Relaxed structures from a DFT study of the reaction O-SiMe(NMe2)2* + H2O → O-SiMe(NMe2)(OH)* + HNMe2 (co-reactant's ligand exchange; following O-H* + SiMe(NMe2)3 → O-SiMe(NMe2)2* + HNMe2; the grafted Si is bonded to one O of the surface) on α-cristobalite SiO2(101) with 4.9 single silanols per nm²

They can include metastable forms, forms that only their symmetry keeps from distorting, and reference structures, such as a clean host or a free molecule. Many lattices were held, and may come from another functional. Learned potentials proposed many of the starting structures, and made any amorphous part.

A slab (5 C, 32 H, 2 N, 65 O and 33 Si atoms), relaxed in r2SCAN+rVV10 with the first 40 atoms held:
137
Lattice="12.8567 0 0 -2.0524 12.6918 0 0 0 25" pbc="T T F"
H 7.08 2.814 6
H 3.353 5.987 6
H -0.375 9.16 6
H 8.755 12.333 6
H 1.73 0.184 6.474
H 10.859 3.357 6.474
H 7.132 6.53 6.474
H 3.405 9.703 6.474
O 5.86 1.102 7.332
O 2.133 4.275 7.332
O 11.262 7.448 7.332
O 7.535 10.621 7.332
Si 6.589 2.542 7.355
Si 2.862 5.715 7.355
Si -0.866 8.888 7.355
Si 8.264 12.061 7.355
Si 2.254 0.295 7.843
O 9.267 0.518 7.774
Si 11.383 3.467 7.843
O 5.539 3.691 7.774
Si 7.656 6.64 7.843
O 1.812 6.864 7.774
Si 3.929 9.813 7.843
O 10.941 10.037 7.774
O 0 2.816 7.898
O 9.129 5.989 7.898
O 5.402 9.162 7.898
O 1.675 12.335 7.898
Si 5.232 0.017 8.345
O 2.383 1.84 8.29
Si 1.505 3.19 8.345
O 11.512 5.013 8.29
Si 10.634 6.363 8.345
O 7.785 8.186 8.29
Si 6.907 9.536 8.345
O 4.058 11.358 8.29
O 7.806 2.577 8.414
O 4.078 5.75 8.414
O 0.351 8.923 8.414
O 9.481 12.096 8.414
Si 10.776 11.237 8.849
Si 9.11 1.721 8.851
O 10.41 2.679 8.866
Si 5.378 4.89 8.853
O 6.679 5.848 8.866
Si 1.65 8.064 8.856
O 2.953 9.022 8.867
O -0.771 12.186 8.869
O 5.217 0.648 9.831
O 1.552 3.851 9.812
O 10.685 7.013 9.818
O 6.9 10.17 9.835
O 5.202 4.286 10.344
O 10.519 10.669 10.337
O 8.955 1.152 10.356
O 1.46 7.484 10.353
O 0.211 2.104 11.217
O 9.216 5.334 11.192
Si 4.641 0.421 11.316
Si 0.91 3.564 11.256
Si 10.012 6.744 11.252
O 5.489 8.531 11.316
Si 6.292 9.936 11.312
O 1.862 11.673 11.411
O -0.167 4.718 11.599
O 8.994 7.944 11.596
O 3.611 1.597 11.721
O 5.302 11.148 11.716
Si 11.091 10.82 11.844
Si 9.492 1.38 11.869
Si 5.705 4.508 11.87
Si 1.945 7.656 11.891
O -0.295 10.164 11.904
O 10.964 0.769 12.099
O 7.179 3.893 12.112
O 3.422 7.04 12.104
O 9.596 2.948 12.243
O 5.828 6.08 12.207
O 5.892 0.53 12.347
Si 8.72 4.3 12.343
O 2.048 9.206 12.326
O -1.604 12.371 12.27
Si 12.52 1.086 12.362
O 2.073 3.643 12.374
O 11.167 6.732 12.386
Si 4.961 7.43 12.387
O 7.491 9.946 12.398
Si 1.186 10.575 12.407
Si -0.377 5.853 12.739
Si 3.37 2.782 12.813
O 0.905 6.834 12.828
Si 8.794 9.059 12.755
O 10.084 10.033 12.84
Si 5.13 12.333 12.802
O 8.472 0.609 12.852
O 4.673 3.744 12.855
O -0.101 1.788 13.817
O 8.937 5.009 13.8
O 5.122 7.999 13.9
O 1.134 11.127 13.919
H 5.142 0.588 14.09
H 0.815 1.78 14.139
H 9.845 4.969 14.136
O -0.729 5.13 14.159
H 8.731 7.398 14.249
H 6.024 8.159 14.21
O 8.463 8.322 14.169
H 1.704 11.932 14.202
O 2.976 2.178 14.264
H -0.392 4.233 14.281
O 4.845 11.761 14.269
H 3.57 1.505 14.678
O 4.724 0.195 14.869
H 6.448 10.288 15.025
H 2.242 10.71 15.338
H 3.933 9.056 15.573
Si 4.226 12.065 15.781
H 6.467 1.787 15.937
C 6.464 10.275 16.113
N 2.837 10.756 16.178
C 3.313 9.372 16.411
H 7.485 10.529 16.434
H 2.446 8.71 16.489
H 6.278 9.238 16.453
C 6.359 1.008 16.701
N 5.508 11.215 16.653
H 1.538 12.188 17.017
H 5.431 1.25 17.227
H 3.892 9.331 17.331
C 1.951 11.214 17.275
H 7.201 1.091 17.388
H 1.139 10.497 17.415
C 5.594 11.26 18.093
H 2.529 11.289 18.197
H 6.589 11.596 18.43
H 4.857 11.944 18.522
H 5.431 10.269 18.554

A slab (5 C, 32 H, 2 N, 65 O and 33 Si atoms), relaxed in r2SCAN+rVV10 with the first 40 atoms held:
137
Lattice="12.8567 0 0 -2.0524 12.6918 0 0 0 25" pbc="T T F"
H 7.08 2.814 6
H 3.353 5.987 6
H -0.375 9.16 6
H 8.755 12.333 6
H 1.73 0.184 6.474
H 10.859 3.357 6.474
H 7.132 6.53 6.474
H 3.405 9.703 6.474
O 5.86 1.102 7.332
O 2.133 4.275 7.332
O 11.262 7.448 7.332
O 7.535 10.621 7.332
Si 6.589 2.542 7.355
Si 2.862 5.715 7.355
Si -0.866 8.888 7.355
Si 8.264 12.061 7.355
Si 2.254 0.295 7.843
O 9.267 0.518 7.774
Si 11.383 3.467 7.843
O 5.539 3.691 7.774
Si 7.656 6.64 7.843
O 1.812 6.864 7.774
Si 3.929 9.813 7.843
O 10.941 10.037 7.774
O 0 2.816 7.898
O 9.129 5.989 7.898
O 5.402 9.162 7.898
O 1.675 12.335 7.898
Si 5.232 0.017 8.345
O 2.383 1.84 8.29
Si 1.505 3.19 8.345
O 11.512 5.013 8.29
Si 10.634 6.363 8.345
O 7.785 8.186 8.29
Si 6.907 9.536 8.345
O 4.058 11.358 8.29
O 7.806 2.577 8.414
O 4.078 5.75 8.414
O 0.351 8.923 8.414
O 9.481 12.096 8.414
Si 9.103 1.721 8.846
Si 5.381 4.892 8.845
Si 10.776 11.238 8.849
O 10.41 2.671 8.866
O 6.679 5.853 8.864
Si 1.652 8.066 8.859
O 2.955 9.021 8.866
O -0.772 12.188 8.869
O 5.213 0.63 9.843
O 1.558 3.813 9.832
O 10.688 7.016 9.817
O 6.938 10.17 9.828
O 8.876 1.155 10.339
O 5.219 4.276 10.326
O 10.53 10.664 10.339
O 1.471 7.512 10.369
O 0.134 2.13 11.249
O 9.257 5.315 11.197
Si 4.61 0.411 11.326
Si 0.918 3.547 11.286
Si 10.027 6.738 11.254
O 5.458 8.553 11.268
Si 6.282 9.944 11.281
O 1.788 11.677 11.371
O -0.119 4.748 11.605
O 8.991 7.927 11.598
O 5.303 11.18 11.612
O 3.601 1.614 11.707
Si 9.438 1.353 11.842
Si 5.727 4.53 11.842
Si 1.955 7.686 11.909
Si 11.062 10.828 11.856
O 10.897 0.685 11.969
O -0.324 10.183 11.979
O 7.196 3.908 12.103
O 5.856 6.109 12.139
O 3.431 7.07 12.127
O 9.596 2.913 12.237
Si 12.419 1.074 12.34
Si 8.743 4.281 12.341
O -1.649 12.382 12.287
O 5.821 0.456 12.4
O 2.063 3.577 12.425
O 11.185 6.746 12.385
Si 4.982 7.447 12.359
O 2.05 9.24 12.352
O 7.454 9.922 12.399
Si 1.174 10.6 12.418
Si -0.356 5.872 12.744
Si 8.767 9.046 12.747
O 8.416 0.607 12.846
Si 3.425 2.784 12.828
O 4.675 3.808 12.819
O 0.913 6.87 12.847
O 10.042 10.038 12.84
Si 5.095 12.3 12.756
O 12.553 1.75 13.811
O 8.971 4.982 13.801
O 5.2 8.009 13.867
O 1.136 11.222 13.915
H 9.883 4.949 14.127
O -0.718 5.142 14.16
H 8.722 7.385 14.243
H 6.115 8.144 14.153
O 8.44 8.306 14.164
O 4.897 11.564 14.172
O 3.358 2.225 14.336
H -0.359 4.254 14.287
H 0.256 1.228 14.421
H 2.674 1.586 14.61
H 1.926 11.184 14.583
H 0.008 12.257 14.638
O 1.577 0.284 15.126
H 3.678 9.225 15.077
H 6.749 10.301 15.144
H 5.331 1.343 15.473
H 7.081 1.507 15.669
H 2.021 9.09 15.69
Si 4.424 11.851 15.706
C 3.001 9.546 15.87
N 2.87 11.014 15.871
C 6.2 0.957 16.016
H 1.598 0.038 16.054
C 6.668 10.261 16.229
H 6.463 9.219 16.524
H 7.645 10.536 16.651
N 5.637 11.169 16.692
H 3.386 9.174 16.829
H 0.994 10.99 16.812
C 1.981 11.452 16.947
H 1.869 12.538 16.929
H 6.07 1.194 17.076
H 2.342 11.152 17.941
C 5.516 11.21 18.133
H 4.743 11.921 18.442
H 5.256 10.226 18.556
H 6.459 11.529 18.598

A slab (5 C, 32 H, 2 N, 65 O and 33 Si atoms), relaxed in r2SCAN+rVV10 with the first 40 atoms held:
137
Lattice="12.8567 0 0 -2.0524 12.6918 0 0 0 25" pbc="T T F"
H 7.08 2.814 6
H 3.353 5.987 6
H -0.375 9.16 6
H 8.755 12.333 6
H 1.73 0.184 6.474
H 10.859 3.357 6.474
H 7.132 6.53 6.474
H 3.405 9.703 6.474
O 5.86 1.102 7.332
O 2.133 4.275 7.332
O 11.262 7.448 7.332
O 7.535 10.621 7.332
Si 6.589 2.542 7.355
Si 2.862 5.715 7.355
Si -0.866 8.888 7.355
Si 8.264 12.061 7.355
Si 2.254 0.295 7.843
O 9.267 0.518 7.774
Si 11.383 3.467 7.843
O 5.539 3.691 7.774
Si 7.656 6.64 7.843
O 1.812 6.864 7.774
Si 3.929 9.813 7.843
O 10.941 10.037 7.774
O 0 2.816 7.898
O 9.129 5.989 7.898
O 5.402 9.162 7.898
O 1.675 12.335 7.898
Si 5.232 0.017 8.345
O 2.383 1.84 8.29
Si 1.505 3.19 8.345
O 11.512 5.013 8.29
Si 10.634 6.363 8.345
O 7.785 8.186 8.29
Si 6.907 9.536 8.345
O 4.058 11.358 8.29
O 7.806 2.577 8.414
O 4.078 5.75 8.414
O 0.351 8.923 8.414
O 9.481 12.096 8.414
Si 9.104 1.72 8.849
Si 5.382 4.894 8.839
O 10.409 2.671 8.866
O 6.68 5.853 8.865
Si 1.651 8.066 8.86
O 2.955 9.021 8.865
Si 10.775 11.238 8.851
O -0.772 12.188 8.868
O 5.206 0.632 9.846
O 1.555 3.811 9.833
O 10.691 7.018 9.815
O 6.942 10.172 9.826
O 8.874 1.158 10.344
O 5.224 4.279 10.323
O 10.528 10.663 10.339
O 1.473 7.502 10.367
O 9.273 5.31 11.196
Si 4.62 0.395 11.334
O 0.144 2.113 11.254
Si 0.904 3.537 11.281
Si 10.033 6.739 11.252
O 5.444 8.572 11.264
Si 6.285 9.953 11.278
O 1.797 11.668 11.374
O -0.131 4.735 11.606
O 8.989 7.92 11.593
O 5.313 11.195 11.604
O 3.611 1.602 11.738
Si 9.443 1.346 11.848
Si 5.753 4.561 11.823
Si 1.956 7.676 11.908
Si 11.065 10.823 11.856
O 10.901 0.681 11.966
O -0.32 10.178 11.963
O 7.207 3.922 12.103
O 5.875 6.136 12.119
O 3.436 7.061 12.125
O 9.598 2.908 12.244
Si 8.76 4.282 12.344
O 2.048 9.228 12.348
O -1.653 12.373 12.295
O 5.829 0.459 12.407
Si 12.421 1.068 12.362
O 2.068 3.584 12.41
O 11.193 6.75 12.381
Si 4.981 7.463 12.354
O 7.455 9.917 12.396
Si 1.173 10.592 12.426
Si -0.359 5.862 12.745
Si 8.768 9.039 12.744
Si 3.442 2.823 12.781
O 4.688 3.848 12.808
O 0.921 6.846 12.844
O 10.047 10.024 12.835
Si 5.1 12.295 12.768
O 8.42 0.605 12.857
O 12.546 1.749 13.821
O 8.979 4.985 13.803
O 5.198 8.01 13.866
O 1.125 11.214 13.912
H 9.889 4.952 14.138
H 6.109 8.182 14.145
O -0.731 5.128 14.155
H 8.727 7.377 14.24
O 8.436 8.295 14.156
O 4.893 11.538 14.169
O 3.344 2.266 14.323
H -0.415 4.22 14.267
H 0.28 1.24 14.449
H 1.9 11.156 14.572
H -0.257 12.348 14.782
H 3.896 2.754 14.941
H 2.186 1.092 15.055
H 6.908 10.493 15.076
H 3.64 9.126 15.154
O 1.481 0.449 15.252
H 5.385 1.23 15.47
H 1.942 9.069 15.664
Si 4.424 11.742 15.72
H 7.126 1.402 15.752
C 2.93 9.477 15.904
N 2.868 10.947 15.906
C 6.228 0.855 16.059
C 6.833 10.363 16.156
H 6.832 9.284 16.372
H 7.736 10.79 16.613
H 0.926 11.027 16.712
N 5.636 11.006 16.66
H 3.236 9.086 16.885
C 1.923 11.43 16.918
H 1.848 12.517 16.887
H 6.045 1.079 17.113
H 2.207 11.12 17.934
C 5.483 10.905 18.095
H 5.442 9.857 18.426
H 4.558 11.391 18.424
H 6.317 11.389 18.625

A slab (5 C, 32 H, 2 N, 65 O and 33 Si atoms), relaxed in r2SCAN+rVV10 with the first 40 atoms held:
137
Lattice="12.8567 0 0 -2.0524 12.6918 0 0 0 25" pbc="T T F"
H 7.08 2.814 6
H 3.353 5.987 6
H -0.375 9.16 6
H 8.755 12.333 6
H 1.73 0.184 6.474
H 10.859 3.357 6.474
H 7.132 6.53 6.474
H 3.405 9.703 6.474
O 5.86 1.102 7.332
O 2.133 4.275 7.332
O 11.262 7.448 7.332
O 7.535 10.621 7.332
Si 6.589 2.542 7.355
Si 2.862 5.715 7.355
Si -0.866 8.888 7.355
Si 8.264 12.061 7.355
Si 2.254 0.295 7.843
O 9.267 0.518 7.774
Si 11.383 3.467 7.843
O 5.539 3.691 7.774
Si 7.656 6.64 7.843
O 1.812 6.864 7.774
Si 3.929 9.813 7.843
O 10.941 10.037 7.774
O 0 2.816 7.898
O 9.129 5.989 7.898
O 5.402 9.162 7.898
O 1.675 12.335 7.898
Si 5.232 0.017 8.345
O 2.383 1.84 8.29
Si 1.505 3.19 8.345
O 11.512 5.013 8.29
Si 10.634 6.363 8.345
O 7.785 8.186 8.29
Si 6.907 9.536 8.345
O 4.058 11.358 8.29
O 7.806 2.577 8.414
O 4.078 5.75 8.414
O 0.351 8.923 8.414
O 9.481 12.096 8.414
Si 9.112 1.723 8.846
Si 10.774 11.236 8.849
O 10.409 2.681 8.864
Si 5.379 4.892 8.853
O 6.68 5.849 8.864
Si 1.65 8.064 8.856
O 2.953 9.021 8.866
O -0.773 12.186 8.869
O 5.221 0.615 9.85
O 1.538 3.848 9.814
O 10.685 7.023 9.812
O 6.91 10.167 9.833
O 8.965 1.153 10.35
O 5.208 4.298 10.347
O 10.5 10.662 10.331
O 1.462 7.481 10.352
O 0.184 2.125 11.242
O 9.202 5.361 11.186
Si 10.001 6.769 11.241
Si 4.618 0.419 11.336
Si 0.897 3.58 11.262
O 5.456 8.564 11.318
Si 6.273 9.96 11.3
O 1.788 11.701 11.438
O -0.172 4.744 11.602
O 8.979 7.971 11.57
O 5.299 11.199 11.649
O 3.616 1.643 11.676
Si 11.073 10.816 11.836
Si 9.484 1.405 11.863
Si 5.703 4.541 11.872
Si 1.939 7.674 11.89
O -0.325 10.14 11.891
O 10.943 0.779 12.136
O 7.176 3.923 12.127
O 3.412 7.053 12.117
O 9.595 2.975 12.224
O 5.825 6.115 12.199
O -1.619 12.372 12.245
Si 8.719 4.326 12.34
O 2.045 9.23 12.297
O 5.824 0.483 12.417
Si 12.508 1.085 12.374
O 2.065 3.656 12.376
O 11.151 6.76 12.379
Si 4.947 7.46 12.396
O 7.462 9.962 12.402
Si 1.146 10.572 12.417
Si -0.391 5.886 12.733
Si 8.768 9.072 12.739
O 8.429 0.664 12.83
Si 3.378 2.802 12.788
O 0.89 6.863 12.826
O 10.053 10.052 12.84
Si 5.114 12.344 12.775
O 4.664 3.783 12.853
O -0.097 1.749 13.844
O 8.955 5.029 13.798
O 5.111 8.029 13.908
O 0.998 11.05 13.94
H 0.831 1.778 14.129
H 9.873 5.007 14.113
O 8.445 8.314 14.146
O 2.983 2.185 14.232
O -0.766 5.172 14.155
H 8.708 7.386 14.209
H 6.014 8.212 14.199
O 4.964 11.69 14.237
H -0.367 4.312 14.328
H 1.516 11.729 14.415
H 3.558 1.543 14.697
H 8.611 11.466 15.022
H 10.014 0.394 15.303
H 8.163 1.754 15.286
H 3.66 9.91 15.308
H 6.424 1.677 15.524
O 4.064 0.159 15.664
Si 5.385 12.135 15.768
C 8.137 12.116 15.773
C 7.38 1.293 15.893
H 7.53 9.521 16.125
H 2.827 12.394 16.071
H 3.347 0.038 16.295
N 6.896 11.542 16.273
C 3.539 10.122 16.371
H 2.469 10.08 16.61
H 8.856 12.261 16.591
N 4.072 11.45 16.698
C 7.09 10.222 16.847
H 7.515 1.644 16.919
H 4.04 9.328 16.941
H 6.141 9.808 17.193
H 7.767 10.276 17.711
C 4.044 11.707 18.136
H 6.459 0.023 18.352
H 3.017 11.625 18.514
H 4.661 10.992 18.697

A slab (5 C, 32 H, 2 N, 65 O and 33 Si atoms), relaxed in r2SCAN+rVV10 with the first 40 atoms held:
137
Lattice="12.8567 0 0 -2.0524 12.6918 0 0 0 25" pbc="T T F"
H 7.08 2.814 6
H 3.353 5.987 6
H -0.375 9.16 6
H 8.755 12.333 6
H 1.73 0.184 6.474
H 10.859 3.357 6.474
H 7.132 6.53 6.474
H 3.405 9.703 6.474
O 5.86 1.102 7.332
O 2.133 4.275 7.332
O 11.262 7.448 7.332
O 7.535 10.621 7.332
Si 6.589 2.542 7.355
Si 2.862 5.715 7.355
Si -0.866 8.888 7.355
Si 8.264 12.061 7.355
Si 2.254 0.294 7.843
O 9.266 0.518 7.774
Si 11.383 3.467 7.843
O 5.539 3.691 7.774
Si 7.656 6.64 7.843
O 1.812 6.864 7.774
Si 3.929 9.813 7.843
O 10.942 10.037 7.774
O 0 2.816 7.898
O 9.129 5.989 7.898
O 5.402 9.162 7.898
O 1.675 12.335 7.898
Si 5.232 0.017 8.345
O 2.383 1.84 8.29
Si 1.505 3.19 8.345
O 11.512 5.013 8.29
Si 10.634 6.363 8.345
O 7.785 8.186 8.29
Si 6.907 9.536 8.345
O 4.058 11.358 8.29
O 7.806 2.577 8.414
O 4.078 5.75 8.414
O 0.351 8.923 8.414
O 9.48 12.096 8.414
Si 9.106 1.723 8.849
O 10.41 2.675 8.867
Si 5.375 4.891 8.854
O 6.68 5.845 8.868
Si 1.648 8.069 8.853
O 2.96 9.015 8.868
Si 10.779 11.238 8.85
O -0.773 12.192 8.867
O 5.29 0.654 9.822
O 1.528 3.818 9.835
O 10.682 6.994 9.825
O 6.942 10.129 9.848
O 5.157 4.312 10.347
O 10.563 10.66 10.342
O 8.913 1.164 10.352
O 1.408 7.541 10.359
O 1.828 11.617 11.206
Si 4.627 0.359 11.255
O 0.109 2.156 11.283
Si 0.898 3.57 11.298
O 9.205 5.357 11.255
Si 10.036 6.75 11.276
Si 6.328 9.89 11.319
O 5.561 8.47 11.368
O 3.576 1.538 11.585
O 9.04 7.973 11.611
O 5.311 11.112 11.622
O -0.103 4.778 11.667
Si 9.429 1.374 11.871
Si 5.673 4.471 11.875
Si 1.957 7.699 11.875
Si -1.754 10.855 11.856
O 7.156 3.853 12.03
O 3.418 7.028 11.958
O -0.279 10.221 12.003
O 10.883 0.713 12.081
O -1.628 12.418 12.245
O 9.547 2.93 12.29
O 5.78 6.021 12.316
O 2.095 9.247 12.347
O 5.786 0.386 12.386
Si 12.423 1.09 12.38
O 2.078 3.54 12.409
Si 8.677 4.291 12.359
O 11.192 6.732 12.401
Si 4.923 7.394 12.407
O 7.498 9.936 12.439
Si 1.243 10.623 12.353
Si 3.387 2.653 12.747
Si 5.087 12.261 12.728
O 8.379 0.6 12.831
O 4.665 3.641 12.836
Si -0.323 5.918 12.806
Si 8.829 9.07 12.783
O 0.94 6.922 12.859
O 10.091 10.082 12.851
O 1.308 11.42 13.772
O 12.529 1.701 13.88
O 8.886 4.904 13.853
O 4.856 7.96 13.912
H 8.721 5.847 13.991
H 3.136 0.911 14.092
O 3.137 1.879 14.162
H 0.535 2.007 14.182
O 8.64 8.254 14.169
O 4.912 11.551 14.168
O -0.478 5.283 14.286
H 5.6 8.316 14.434
H 2.019 11.28 14.443
H 11.559 4.804 14.453
H 7.993 8.59 14.821
H 5.422 1.492 15.261
H 3.636 9.294 15.299
H 7.239 12.046 15.263
H 7.175 1.625 15.399
Si 4.451 11.988 15.666
C 6.292 1.126 15.815
O 6.566 8.934 15.8
H 1.952 9.338 15.82
N 2.976 11.166 16.026
C 2.96 9.701 16.052
H 6.191 9.826 16.108
C 7.086 11.999 16.343
H 6.4 8.306 16.51
H 0.983 11.403 16.643
N 5.78 11.385 16.644
H 9.218 0.324 16.753
H 7.889 11.393 16.776
H 4.045 0.147 16.856
H 6.191 1.451 16.855
C 1.983 11.75 16.925
H 3.237 9.303 17.04
H 2.153 11.464 17.974
C 5.55 11.313 18.086
H 4.577 10.861 18.292
H 6.322 10.695 18.559
H 5.582 12.303 18.565

A slab (3 C, 25 H, 1 N, 65 O and 33 Si atoms), relaxed in r2SCAN+rVV10 with the first 40 atoms held:
127
Lattice="12.8567 0 0 -2.0524 12.6918 0 0 0 25" pbc="T T F"
H 7.08 2.814 6
H 3.353 5.987 6
H -0.375 9.16 6
H 8.755 12.333 6
H 1.73 0.184 6.474
H 10.859 3.357 6.474
H 7.132 6.53 6.474
H 3.405 9.703 6.474
O 5.86 1.102 7.332
O 2.133 4.275 7.332
O 11.262 7.448 7.332
O 7.535 10.621 7.332
Si 6.589 2.542 7.355
Si 2.862 5.715 7.355
Si -0.866 8.888 7.355
Si 8.264 12.061 7.355
Si 2.254 0.295 7.843
O 9.267 0.518 7.774
Si 11.383 3.467 7.843
O 5.539 3.691 7.774
Si 7.656 6.64 7.843
O 1.812 6.864 7.774
Si 3.929 9.813 7.843
O 10.941 10.037 7.774
O 0 2.816 7.898
O 9.129 5.989 7.898
O 5.402 9.162 7.898
O 1.675 12.335 7.898
Si 5.232 0.017 8.345
O 2.383 1.84 8.29
Si 1.505 3.19 8.345
O 11.512 5.013 8.29
Si 10.634 6.363 8.345
O 7.785 8.186 8.29
Si 6.907 9.536 8.345
O 4.058 11.358 8.29
O 7.806 2.577 8.414
O 4.078 5.75 8.414
O 0.351 8.923 8.414
O 9.481 12.096 8.414
Si 9.109 1.722 8.849
O 10.41 2.677 8.863
Si 5.378 4.892 8.857
O 6.68 5.848 8.864
Si 1.646 8.066 8.851
O 2.956 9.015 8.869
Si 10.778 11.238 8.852
O -0.772 12.19 8.866
O 5.267 0.634 9.833
O 1.546 3.835 9.821
O 10.694 7.012 9.814
O 6.896 10.14 9.851
O 1.4 7.496 10.342
O 10.55 10.67 10.345
O 8.939 1.157 10.352
O 5.189 4.327 10.361
O 0.144 2.114 11.213
O 9.192 5.348 11.178
Si 10.001 6.75 11.237
Si 4.621 0.37 11.284
Si 0.89 3.552 11.261
Si 6.292 9.918 11.333
O 1.799 11.637 11.273
O 5.482 8.515 11.366
O 3.582 1.567 11.604
O -0.16 4.729 11.605
O 8.991 7.965 11.55
O 5.307 11.143 11.716
Si 9.441 1.399 11.873
Si 5.665 4.515 11.9
Si 1.909 7.647 11.869
Si 11.08 10.839 11.866
O 3.378 6.998 12.005
O -0.303 10.204 12.001
O 10.904 0.769 12.123
O 7.151 3.921 12.121
O 9.562 2.968 12.24
Si 8.693 4.325 12.339
O 5.758 6.073 12.322
O 2.051 9.196 12.32
O -1.644 12.398 12.281
O 5.785 0.424 12.403
Si 12.46 1.102 12.366
O 2.052 3.578 12.389
O 11.148 6.731 12.377
Si 4.881 7.429 12.41
O 7.478 9.907 12.435
Si 1.22 10.589 12.375
Si 3.361 2.695 12.746
Si -0.398 5.858 12.743
O 8.387 0.653 12.835
O 4.636 3.686 12.838
O 0.878 6.848 12.832
Si 8.804 9.033 12.757
O 10.058 10.053 12.841
Si 5.085 12.323 12.807
O -0.166 1.813 13.818
O 8.913 5.054 13.786
O 1.363 11.275 13.838
O 4.831 8.025 13.917
H 9.819 5.02 14.132
H 8.658 7.268 14.118
H 0.743 1.776 14.154
O 3.007 1.961 14.16
O -0.761 5.133 14.157
O 8.609 8.233 14.154
H 3.335 1.059 14.271
H -0.434 4.233 14.284
H 5.529 8.571 14.35
O 4.916 11.751 14.289
H 1.932 10.776 14.466
H 3.47 9.111 14.719
H 7.323 11.209 15.061
O 3.247 9.883 15.275
Si 4.552 10.84 15.582
N 5.929 9.817 15.827
H 8.032 9.781 15.829
C 7.223 10.511 15.895
H 6.607 8.041 16.724
H 3.196 12.523 16.749
H 4.858 8.298 16.831
H 7.338 11.07 16.836
C 5.829 8.796 16.875
C 4.096 11.945 16.984
H 4.898 12.656 17.198
H 5.962 9.22 17.882
H 3.895 11.372 17.893

A slab (3 C, 25 H, 1 N, 65 O and 33 Si atoms), relaxed in r2SCAN+rVV10 with the first 40 atoms held:
127
Lattice="12.8567 0 0 -2.0524 12.6918 0 0 0 25" pbc="T T F"
H 7.08 2.814 6
H 3.353 5.987 6
H -0.375 9.16 6
H 8.755 12.333 6
H 1.73 0.184 6.474
H 10.859 3.357 6.474
H 7.132 6.53 6.474
H 3.405 9.703 6.474
O 5.86 1.102 7.332
O 2.133 4.275 7.332
O 11.262 7.448 7.332
O 7.535 10.621 7.332
Si 6.589 2.542 7.355
Si 2.862 5.715 7.355
Si -0.866 8.888 7.355
Si 8.264 12.061 7.355
Si 2.254 0.295 7.843
O 9.267 0.518 7.774
Si 11.383 3.467 7.843
O 5.539 3.691 7.774
Si 7.656 6.64 7.843
O 1.812 6.864 7.774
Si 3.929 9.813 7.843
O 10.941 10.037 7.774
O 0 2.816 7.898
O 9.129 5.989 7.898
O 5.402 9.162 7.898
O 1.675 12.335 7.898
Si 5.232 0.017 8.345
O 2.383 1.84 8.29
Si 1.505 3.19 8.345
O 11.512 5.013 8.29
Si 10.634 6.363 8.345
O 7.785 8.186 8.29
Si 6.907 9.536 8.345
O 4.058 11.358 8.29
O 7.806 2.577 8.414
O 4.078 5.75 8.414
O 0.351 8.923 8.414
O 9.481 12.096 8.414
Si 9.11 1.723 8.845
O 10.409 2.68 8.863
Si 5.379 4.892 8.855
O 6.68 5.849 8.865
Si 1.649 8.066 8.853
O 2.956 9.016 8.868
Si 10.775 11.237 8.851
O -0.773 12.186 8.867
O 5.274 0.623 9.841
O 1.547 3.826 9.827
O 10.671 7.019 9.816
O 6.906 10.152 9.838
O 8.947 1.149 10.342
O 1.433 7.493 10.35
O 10.513 10.668 10.338
O 5.194 4.324 10.358
O 0.13 2.118 11.223
O 9.17 5.367 11.189
Si 9.985 6.765 11.247
Si 4.611 0.367 11.288
Si 0.891 3.548 11.27
O 5.463 8.541 11.341
Si 6.27 9.949 11.305
O 1.76 11.652 11.262
O 3.596 1.588 11.596
O -0.149 4.737 11.609
O 8.977 7.973 11.592
O 5.291 11.187 11.641
Si 9.439 1.407 11.863
Si 5.669 4.524 11.896
Si 1.905 7.675 11.887
Si 11.053 10.833 11.855
O -0.336 10.181 11.953
O 10.894 0.768 12.134
O 7.15 3.926 12.138
O 3.378 7.051 12.096
O 9.571 2.98 12.207
Si 8.696 4.328 12.344
O 5.765 6.09 12.29
O 2.029 9.228 12.314
O -1.656 12.39 12.267
O 5.753 0.393 12.437
Si 12.453 1.095 12.371
O 2.046 3.563 12.406
O 11.14 6.735 12.379
Si 4.904 7.453 12.406
O 7.452 9.963 12.407
Si 1.169 10.603 12.357
Si -0.4 5.868 12.742
O 8.355 0.695 12.814
Si 3.373 2.699 12.754
O 4.633 3.713 12.84
O 0.867 6.87 12.835
Si 8.755 9.075 12.76
O 10.039 10.055 12.85
Si 5.089 12.322 12.782
O -0.162 1.79 13.828
O 8.934 5.021 13.803
O 1.239 11.287 13.82
O 4.994 8.073 13.919
H 9.846 4.983 14.132
H 0.743 1.724 14.17
O 3.057 1.957 14.171
O -0.764 5.147 14.158
H 5.889 8.233 14.249
O 8.409 8.333 14.167
O 5.047 11.65 14.234
H 3.462 1.088 14.312
H -0.41 4.26 14.301
H 8.71 7.422 14.27
H 1.849 10.84 14.448
H 3.556 9.279 14.912
O 3.169 10.072 15.317
H 6.771 1.335 15.387
Si 4.256 11.283 15.609
H 5.211 2.024 15.85
C 5.951 1.257 16.106
N 3.292 12.624 16.056
H 6.122 9.894 16.442
H 3.449 0.511 16.764
C 5.537 10.737 16.822
H 1.759 11.478 16.93
H 6.24 11.55 17.028
C 2.189 12.479 16.995
H 6.349 1.496 17.104
H 5.085 10.433 17.77
H 2.502 12.656 18.036
